Computed values

- hessite (Ag₂Te), +3% shear strain between [010] and [100]: r²SCAN mean distance to the nearest neighbour 2.864 Å, shortest distance from Te to its first shell of neighbours 2.861 Å, longest distance from Te to its first shell of neighbours 3.239 Å
- F1 H3 Na4 in P4/mmm, +2.25% shear strain between [110] and [001]: GGA-PBEsol mean distance to the nearest neighbour 2.349 Å, shortest distance from H to its first shell of neighbours 2.350 Å, longest distance from H to its first shell of neighbours 2.407 Å
- Bi1 Ca6 Na2 O12 Sb1 in R3̄, on the lattice of Na2Sr6BiSbO12: GGA-PBE mean distance to the nearest neighbour 2.216 Å, mean distance from the Ca site to its 8 nearest neighbours 2.735 Å
- ordered Rb₀.₅Li₀.₅TaO₃ in R32, on the lattice of KLiTa2O6: GGA-PBEsol mean distance to the nearest neighbour 2.078 Å, mean distance from the Rb site to its 12 nearest neighbours 2.785 Å
- YC6 in Pm-3m, on the lattice of YB6: r²SCAN mean distance to the nearest neighbour 1.541 Å, mean distance from the C site to its 5 nearest neighbours 1.837 Å
- 2H-InAs, +2.4% biaxial strain in the (11-20) plane, other dimensions held: LDA mean distance to the nearest neighbour 2.647 Å, shortest distance from In to its first shell of neighbours 2.647 Å, longest distance from In to its first shell of neighbours 2.672 Å
- Na2CoSnO4 in C2/m, +2% biaxial strain in the (001) plane, other dimensions held: r²SCAN mean distance to the nearest neighbour 2.173 Å, shortest distance from Co to its first shell of neighbours 2.147 Å, longest distance from Co to its first shell of neighbours 2.207 Å
- CsCl-type GdCd in Pm-3m, on the lattice of CaCd: GGA-PBEsol mean distance to the nearest neighbour 3.268 Å, mean distance from the Gd site to its 8 nearest neighbours 3.268 Å
- Sc2 Se2 Te1, free-standing 2D crystal: GGA-PBEsol mean distance to the nearest neighbour 2.678 Å, height between the outermost atoms 6.440 Å, lattice constant a 3.934 Å, mean distance from the Sc site to its 6 nearest neighbours 2.799 Å
- As2 Ge1 S2 Te2 in I4̄m2, on the lattice of GeSb2S2Te2: GGA-PBEsol mean distance to the nearest neighbour 2.740 Å, mean distance from the As site to its 6 nearest neighbours 2.849 Å
- Gd1 O1 P1 Zn1 in R3̄m, +1% uniaxial strain along [1-100], other dimensions held: GGA-PBEsol mean distance to the nearest neighbour 2.321 Å, shortest distance from P to its first shell of neighbours 2.370 Å, longest distance from P to its first shell of neighbours 2.524 Å
- B1 N1 in F4̄3m, +3% biaxial strain in the (111) plane, other dimensions held: GGA-PBEsol mean distance to the nearest neighbour 1.563 Å, shortest distance from N to its first shell of neighbours 1.563 Å, longest distance from N to its first shell of neighbours 1.603 Å